Simulation summary

## rhombohedral C3Ge5 in R3m, at 2 GPa
GFN1-xTB (tight binding) results
remark: doubtful: it relaxed to a cell whose proportions differ from the given one's by over 8%
computed band gap: 0.0 eV